Computed values

Q: What does LAK on r2SCAN geometries give for a Zn atom (bonded to 4 O at 1.94 to 2.06 Å) (the lower in coupling of 2 such) in a-GaZnO (Ga:Zn = 1:5) (defect-free quenched configuration #3) (remark: such values missed their lab check; a learned potential made the glass)?
A: The ⁶⁷Zn quadrupole coupling C_Q (eQV_zz/h) is -20.2 MHz.

Task: estimate the LAK on r2SCAN geometries result for a Zn atom (bonded to 4 O; 3.79 Å from the defect) at an O vacancy holding one H (charge -1; as H on metal; the missing O was bonded to 1 In and 2 Zn; nearest metals Zn at 1.6 Å, Zn at 1.8 Å, In at 1.8 Å, In at 2.8 Å and Zn at 2.8 Å) in amorphous In-Ga-Zn oxide (In:Ga:Zn = 1:1:4) (remark: such values missed their lab check; a learned potential made the glass; metals trap two of the electrons, and in HSE06 such forms are almost never as stable as charge +1).
Answer: ⁶⁷Zn quadrupole coupling C_Q (eQV_zz/h) 25.4 MHz

Q: What does LAK on r2SCAN geometries give for a Zn atom (neighbours O at 1.94, 1.96 and 2.00 Å; H at 1.62 Å; nearest metal Zn at 3.11 Å; 1.62 Å from the defect) at interstitial H (charge -1; as H on metal; nearest metals Zn at 1.6 Å, Zn at 1.9 Å, In at 2.2 Å, Zn at 3.0 Å and Zn at 3.1 Å) in a-InZnO (In:Zn = 1:3) (remark: such values missed their lab check; a learned potential made the glass; usually not the lowest form at this charge)?
A: The ⁶⁷Zn quadrupole coupling C_Q (eQV_zz/h) is -7.3 MHz and the EFG asymmetry parameter η is 0.84.

Q: What does LAK on r2SCAN geometries give for a Zn atom (bonded to 4 O; 3.80 Å from the defect) at an O vacancy (charge +2; the missing O was bonded to 1 Ga and 2 Zn; nearest metals Zn at 1.9 Å, Ga at 2.4 Å, Zn at 2.4 Å, Ga at 2.7 Å and Zn at 2.8 Å) in a-GaZnO (Ga:Zn = 1:1) (remark: such values missed their lab check; a learned potential made the glass)?
A: The ⁶⁷Zn quadrupole coupling C_Q (eQV_zz/h) is 23.6 MHz.

Q: What does r²SCAN give for a Zn atom (bonded to 3 O and 1 H; to 4 O without the defect; 1.67 Å from the defect) at an O vacancy holding two H (charge 0; as two H on metals; the missing O was bonded to 4 Zn; nearest metals Zn at 1.8 Å, Zn at 2.1 Å, Zn at 2.4 Å, Zn at 2.8 Å and Ga at 3.4 Å) in amorphous phase of In-Ga-Zn-O with 1:3:6 cation stoichiometry (remark: such values missed their lab check; a learned potential made the glass)?
A: The ⁶⁷Zn quadrupole coupling C_Q (eQV_zz/h) is -10.2 MHz and the EFG asymmetry parameter η is 0.88.

Task: estimate the LAK on r2SCAN geometries result for a Zn atom (bonded to 4 O; 3.43 Å from the defect) at interstitial H (charge +1; as a hydroxyl; nearest metals Zn at 2.2 Å, Ga at 2.5 Å, Zn at 2.5 Å, Zn at 2.9 Å and Ga at 3.0 Å) in amorphous Ga-Zn oxide (Ga:Zn = 1:2) (remark: such values missed their lab check; a learned potential made the glass).
Answer: ⁶⁷Zn quadrupole coupling C_Q (eQV_zz/h) 29.7 MHz

Task: estimate the r2SCAN with semicore states result for a Zn atom (bonded to 5 O at 1.92 to 2.33 Å) in amorphous phase of In-Ga-Zn-O with 1:1:2 cation stoichiometry (defect-free quenched configuration #8) (remark: such values missed their lab check; a learned potential made the glass).
Answer: ⁶⁷Zn quadrupole coupling C_Q (eQV_zz/h) 23.5 MHz

Q: What does LAK on r2SCAN geometries give for a Zn atom (bonded to 4 O at 1.87 to 2.08 Å) in amorphous phase of In-Ga-Zn-O with 2:1:3 cation stoichiometry (defect-free quenched configuration #4) (remark: such values missed their lab check; a learned potential made the glass; the sign means little, as η is near 1)?
A: The ⁶⁷Zn quadrupole coupling C_Q (eQV_zz/h) is -26.9 MHz.

Q: What does r2SCAN with semicore states give for a Zn atom (bonded to 4 O at 1.94 to 2.07 Å) in a-InZnO (In:Zn = 1:5) (defect-free quenched configuration #5) (remark: such values missed their lab check; a learned potential made the glass)?
A: The ⁶⁷Zn quadrupole coupling C_Q (eQV_zz/h) is 14.2 MHz.

Task: estimate the r²SCAN result for a Zn atom (bonded to 5 O; 3.48 Å from the defect) at an O vacancy holding one H (charge -1; as H on metal; the missing O was bonded to 1 In, 2 Ga and 1 Zn; nearest metals Zn at 1.9 Å, Ga at 1.9 Å, In at 2.5 Å, Ga at 2.9 Å and Ga at 3.1 Å) in amorphous InGaZnO4 (remark: such values missed their lab check; a learned potential made the glass; it may ionize in a larger cell; metals trap two of the electrons, and in HSE06 such forms are almost never as stable as charge +1; includes a lasting rearrangement of the glass).
Answer: ⁶⁷Zn quadrupole coupling C_Q (eQV_zz/h) 22.0 MHz and EFG asymmetry parameter η 0.30

Q: What does HSE06 on r2SCAN geometries give for a Zn atom (bonded to 4 O; 3.95 Å from the defect) at an O vacancy (charge +2; the missing O was bonded to 4 Zn; nearest metals Zn at 2.0 Å, Zn at 2.1 Å, Zn at 2.3 Å, Zn at 2.5 Å and Zn at 3.5 Å) in a-InZnO (In:Zn = 1:2) (remark: such values missed their lab check; a learned potential made the glass; includes a lasting rearrangement of the glass)?
A: The ⁶⁷Zn quadrupole coupling C_Q (eQV_zz/h) is 22.5 MHz.

Q: What does LAK on r2SCAN geometries give for a Zn atom (bonded to 4 O at 1.89 to 2.05 Å) in amorphous phase of In-Ga-Zn-O with 3:2:1 cation stoichiometry (defect-free quenched configuration #8) (remark: such values missed their lab check; a learned potential made the glass)?
A: The ⁶⁷Zn quadrupole coupling C_Q (eQV_zz/h) is -23.4 MHz.

Q: What does r2SCAN with semicore states give for a Zn atom (bonded to 4 O at 1.89 to 1.98 Å) in amorphous In-Zn oxide (In:Zn = 1:1) (defect-free, quenched sample 7) (remark: such values missed their lab check; a learned potential made the glass; the sign means little, as η is near 1)?
A: The ⁶⁷Zn quadrupole coupling C_Q (eQV_zz/h) is -12.8 MHz.

Task: estimate the HSE06 on r2SCAN geometries result for a Zn atom (bonded to 3 O; 3.65 Å from the defect) at an O vacancy holding one H (charge -1; as H on metal; the missing O was bonded to 2 In and 2 Zn; nearest metals Zn at 1.8 Å, Zn at 1.9 Å, In at 2.1 Å, In at 2.6 Å and Zn at 3.7 Å) in amorphous phase of In-Ga-Zn-O with 3:1:1 cation stoichiometry (remark: such values missed their lab check; a learned potential made the glass; it may ionize in a larger cell; metals trap two of the electrons, and in HSE06 such forms are almost never as stable as charge +1).
Answer: ⁶⁷Zn quadrupole coupling C_Q (eQV_zz/h) 17.4 MHz

Q: What does HSE06 on r2SCAN geometries give for a Zn atom (bonded to 4 O; 3.44 Å from the defect) at interstitial H (charge -1; as H on metal; nearest metals Ga at 1.7 Å, Zn at 1.8 Å, Ga at 2.2 Å, Zn at 3.0 Å and Ga at 3.1 Å) in a-GaZnO (Ga:Zn = 2:1) (remark: such values missed their lab check; a learned potential made the glass; usually not the lowest form at this charge)?
A: The ⁶⁷Zn quadrupole coupling C_Q (eQV_zz/h) is 27.8 MHz.

Task: estimate the LAK on r2SCAN geometries result for a Zn atom (bonded to 5 O at 1.89 to 2.22 Å) in amorphous In-Ga-Zn oxide (In:Ga:Zn = 1:4:1) (defect-free, quenched sample 5) (remark: such values missed their lab check; a learned potential made the glass).
Answer: ⁶⁷Zn quadrupole coupling C_Q (eQV_zz/h) -21.9 MHz

Task: estimate the r2SCAN with semicore states result for a Zn atom (bonded to 4 O at 1.93 to 1.98 Å) in amorphous phase of In-Ga-Zn-O with 5:1:6 cation stoichiometry (defect-free quenched configuration #7) (remark: such values missed their lab check; a learned potential made the glass).
Answer: ⁶⁷Zn quadrupole coupling C_Q (eQV_zz/h) 17.6 MHz

Q: What does LAK on r2SCAN geometries give for a Zn atom (neighbours O at 1.96, 2.07 and 2.23 Å; H at 1.56 Å; nearest metal Zn at 2.79 Å; 1.56 Å from the defect) at interstitial H (charge -1; as H on metal; nearest metals Zn at 1.6 Å, Ga at 1.9 Å, Ga at 2.7 Å, Zn at 2.7 Å and Zn at 3.6 Å) in amorphous phase of In-Ga-Zn-O with 1:3:2 cation stoichiometry (remark: such values missed their lab check; a learned potential made the glass; usually not the lowest form at this charge)?
A: The ⁶⁷Zn quadrupole coupling C_Q (eQV_zz/h) is -36.7 MHz and the EFG asymmetry parameter η is 0.72.